Computed values

h-boron nitride, H at an interstitial site complexed with antisite N on the B sublattice (H_i–N_B), at the measured lattice, charge 0, spin 1/2, about Cs symmetry, nucleus: B with 3 N at 1.44 to 1.45 Å, 3.06 Å from the atom with the most spin, mean of 2 alike by r2SCAN on HSE06 geometries → nuclear quadrupole coupling constant of ¹¹B 3.75 MHz, integrated spin magnetization in the atom's Voronoi volume 0.000 electrons